First-principles data

gaseous Mo(CO)5(PH3)⁻, doublet, in loosely held pieces, anion of: pentacarbonyl(phosphine)molybdenum | ωB97X-D3(BJ) | shortest Mo–C interatomic distance 1.939 angstrom | Mo–P interatomic distance 3.989 angstrom